First-principles data

AM05 gives BaCaIrAgN (space group Imma) (+1% biaxial strain in the (001) plane) a mean density of states in a window of roughly ±0.2 eV centred on E<sub>F</sub> of 0.423 states/eV per atom.

DFT (PBEsol) predicts that TlCoCl3 (space group P63/mmc) (-1.6% biaxial strain in the (10-10) plane) has a mean density of states in a window of roughly ±0.2 eV centred on E<sub>F</sub> of 0.931 states/eV per atom, a spin polarisation in the vicinity of the Fermi level of -81.62 %, a largest atomic spin magnetic moment of 2.411 Bohr magnetons, a strain energy of 2.123 meV atom⁻¹ and an average in-plane stress (σ<sub>xx</sub> + σ<sub>yy</sub>)/2 (tensile > 0) of -0.903 GPa.

hybrid DFT (HSE06) gives Mo3TiC2Sn2 (space group P3m1) a mean density of states in a window of roughly ±0.2 eV centred on E<sub>F</sub> of 0.401 states/eV per atom.

r2SCAN+rVV10 gives TaAl<sub>3</sub> (space group #123) a mean density of states in a window of roughly ±0.2 eV centred on E<sub>F</sub> of 0.373 states/eV per atom and a ⟨v<sub>F</sub>⟩ of 6.523 10⁵ m/s.

DFT (r2SCAN) gives Mo<sub>2</sub>Mn<sub>3</sub>Si (space group #166) (in the unit cell of Nb<sub>2</sub>Mn<sub>3</sub>Si) a mean density of states in a window of roughly ±0.2 eV centred on E<sub>F</sub> of 0.844 states/eV per atom, a spin polarisation in the vicinity of the Fermi level of 17.99 % and a largest atomic spin magnetic moment of 2.286 Bohr magnetons.

DFT-LDA gives BaMgAu<sub>2</sub>Si<sub>2</sub> (space group #164) a mean density of states in a window of roughly ±0.2 eV centred on E<sub>F</sub> of 0.420 states/eV per atom.

r2SCAN+rVV10 predicts that Mn2Fe2HfZrSi4 (space group C222) has a mean density of states in a window of roughly ±0.2 eV centred on E<sub>F</sub> of 0.406 states/eV per atom, a spin polarisation in the vicinity of the Fermi level of 25.67 % and a largest atomic spin magnetic moment of 2.732 Bohr magnetons.

BEEF-vdW predicts that SrCu<sub>2</sub>GeP (space group #107) (in the unit cell of SrPd<sub>2</sub>GeP) has a mean density of states in a window of roughly ±0.2 eV centred on E<sub>F</sub> of 0.275 states/eV per atom.

v2-sregTM predicts that SrRu<sub>2</sub>GeAs (space group #107) (+3% (001) biaxial strain) has a mean density of states in a window of roughly ±0.2 eV centred on E<sub>F</sub> of 0.473 states/eV per atom.

hybrid DFT (HSE06) predicts that LaCoNiP<sub>2</sub> (space group #119) has a mean density of states in a window of roughly ±0.2 eV centred on E<sub>F</sub> of 0.327 states/eV per atom, a spin polarisation in the vicinity of the Fermi level of -5.37 %, an arithmetic mean of the Voigt and Reuss shear moduli of 67.57 GPa, a Hill-averaged Young's modulus of 167.1 GPa, a C11 of 244.9 GPa and a C12 of 32.36 GPa.

vdW-DF-C09 gives TaPt5 (space group C2/m) (+3% biaxial strain in the (001) plane) a mean density of states in a window of roughly ±0.2 eV centred on E<sub>F</sub> of 0.676 states/eV per atom, a strain energy of 29.77 meV atom⁻¹ and an average in-plane stress (σ<sub>xx</sub> + σ<sub>yy</sub>)/2 (tensile > 0) of 9.838 GPa.

DFT-LDA predicts that NbSn<sub>2</sub>S<sub>6</sub> (space group #148) has a mean density of states in a window of roughly ±0.2 eV centred on E<sub>F</sub> of 0.267 states/eV per atom.

DFT (PBEsol) gives WRu<sub>2</sub>Cu (space group #40) a mean density of states in a window of roughly ±0.2 eV centred on E<sub>F</sub> of 0.746 states/eV per atom, an arithmetic mean of the Voigt and Reuss shear moduli of 117.9 GPa, a Hill-averaged Young's modulus of 312.5 GPa, a ν (Hill average) of 0.325, a v<sub>L</sub> (polycrystal) of 5.718 km/s and a polycrystalline shear wave velocity of 2.913 km/s.

AM05 predicts that CaPtGeSi2 (space group I4mm) (on the lattice of CaNiGeSi2) has a mean density of states in a window of roughly ±0.2 eV centred on E<sub>F</sub> of 0.245 states/eV per atom.

GAM predicts that Ca<sub>4</sub>Pt (space group #10) has a mean density of states in a window of roughly ±0.2 eV centred on E<sub>F</sub> of 0.716 states/eV per atom.

hybrid DFT (HSE06) gives WAlO<sub>4</sub> (space group #65) (-3% uniaxial deformation along [001]) a mean density of states in a window of roughly ±0.2 eV centred on E<sub>F</sub> of 0.058 states/eV per atom, a strain energy of 11.99 meV atom⁻¹ and a σ<sub>uniaxial</sub> (tensile > 0) of -13.35 GPa.

DFT (PBEsol) gives TiTa (space group #11) a mean density of states in a window of roughly ±0.2 eV centred on E<sub>F</sub> of 1.449 states/eV per atom, a ⟨v<sub>F</sub>⟩ of 2.725 10⁵ m/s, a ħω_p (directional average) of 4.929 eV and a ρ<sub>0λ</sub> averaged over transport directions of 7.574 10⁻¹⁶ Ω m².

DFT-LDA gives SnSe (space group #156) (+2.4% (0001) biaxial strain) (remark: doubtful: it relaxed to a cell whose proportions differ from the given one's by over 8%) a mean density of states in a window of roughly ±0.2 eV centred on E<sub>F</sub> of 0.164 states/eV per atom, a ⟨v<sub>F</sub>⟩ of 6.045 10⁵ m/s, a strain energy of 5.185 meV atom⁻¹ and an average in-plane stress (σ<sub>xx</sub> + σ<sub>yy</sub>)/2 (tensile > 0) of 1.251 GPa.

HISS predicts that RhGa<sub>2</sub>In (space group #119) has a mean density of states in a window of roughly ±0.2 eV centred on E<sub>F</sub> of 0.471 states/eV per atom and a ⟨v<sub>F</sub>⟩ of 6.179 10⁵ m/s.

r2SCAN+SOC predicts that BaAu<sub>2</sub>InS<sub>4</sub> (space group #23) has a mean density of states in a window of roughly ±0.2 eV centred on E<sub>F</sub> of 0.327 states/eV per atom.

LDA (VWN) gives YCuGe (space group #186) a mean density of states in a window of roughly ±0.2 eV centred on E<sub>F</sub> of 0.216 states/eV per atom.

BEEF-vdW predicts that TaCuAl (space group #74) has a mean density of states in a window of roughly ±0.2 eV centred on E<sub>F</sub> of 0.550 states/eV per atom.

hybrid DFT (HSE06) predicts that Ti<sub>3</sub>In (space group #221) has a mean density of states in a window of roughly ±0.2 eV centred on E<sub>F</sub> of 0.720 states/eV per atom.

WC predicts that InB4P4Sb (space group Imm2) has a mean density of states in a window of roughly ±0.2 eV centred on E<sub>F</sub> of 0.088 states/eV per atom.

AM05 predicts that Cr6PdPtN2 (space group Fm-3m) has a mean density of states in a window of roughly ±0.2 eV centred on E<sub>F</sub> of 1.424 states/eV per atom.

DFT-LDA gives TiWN2 (space group P-6m2) a mean density of states in a window of roughly ±0.2 eV centred on E<sub>F</sub> of 0.431 states/eV per atom and a ⟨v<sub>F</sub>⟩ of 5.350 10⁵ m/s.

DFT-LDA predicts that Hf<sub>2</sub>TaSe<sub>3</sub>Te<sub>3</sub> (space group #156) (ε<sub>biax</sub> = -4.5% in the (0001) plane, all other strains zero) (remark: doubtful) has a mean density of states in a window of roughly ±0.2 eV centred on E<sub>F</sub> of 0.474 states/eV per atom.

HSE12s gives Hg<sub>2</sub>SnSiAs<sub>4</sub> (space group #121) a mean density of states in a window of roughly ±0.2 eV centred on E<sub>F</sub> of 0.018 states/eV per atom.

rSCAN predicts that HfZr3C4 (space group Pm-3m) (on the lattice of HfNb3C4) has a mean density of states in a window of roughly ±0.2 eV centred on E<sub>F</sub> of 0.117 states/eV per atom.

DFT-LDA gives MoIr<sub>5</sub> (space group #65) (in the unit cell of CrIr<sub>5</sub>) a mean density of states in a window of roughly ±0.2 eV centred on E<sub>F</sub> of 0.712 states/eV per atom.

DFT (r2SCAN) gives TiS (space group P63/mmc) (-1.2% uniaxial strain along [1-100]) a mean density of states in a window of roughly ±0.2 eV centred on E<sub>F</sub> of 0.583 states/eV per atom, a ⟨v<sub>F</sub>⟩ of 2.732 10⁵ m/s, a strain energy of 0.700 meV atom⁻¹ and a σ<sub>uniaxial</sub> (tensile > 0) of -1.681 GPa.

AM05 gives NbNi2Al (space group P4/mmm) (on the lattice of NbPd2Al) a mean density of states in a window of roughly ±0.2 eV centred on E<sub>F</sub> of 0.859 states/eV per atom and a ⟨v<sub>F</sub>⟩ of 3.593 10⁵ m/s.